{"formula": "Cr5Ir", "sg": "P4/mmm, tetragonal", "case": "+1.5% biaxial strain in the (001) plane", "xc": "OFR2", "remark": "doubtful", "calculated band gap Eg [eV]": 0.00}
{"formula": "Cs3KAg2Sb2", "sg": "Pm, monoclinic", "xc": "LDA", "remark": "doubtful", "average electron effective mass [m_0]": 0.37}
{"formula": "CaPdO3", "sg": "P63mc", "xc": "r2SCAN", "volume per atom [Å³/atom]": 13.4}
{"formula": "In2Si2O7", "sg": "C2/m", "case": "+2% uniaxial strain along [001]", "xc": "PBEsol", "static relative permittivity": 9.4}
{"formula": "Na2H2Te", "sg": "C2/c", "xc": "PBEsol", "bulk modulus B [GPa]": 20}
{"formula": "YTaS4", "sg": "P2/m, monoclinic", "xc": "rVV10", "bulk modulus B [GPa]": 38}
{"formula": "La2Mn4RhB4", "sg": "Fmmm", "xc": "PBEsol", "cell parameter a [Å]": 5.236, "lattice parameter b [Å]": 9.776, "c-axis lattice parameter [Å]": 11.11, "crystal density [g/cm³]": 7.517, "average nearest-neighbor distance ⟨dNN⟩ [Å]": 2.225}
{"formula": "Li14MnCuO9", "sg": "P3, trigonal", "case": "+2% biaxial strain in the (0001) plane", "xc": "HSE06", "magnetic moment [μ_B/atom]": 0.24}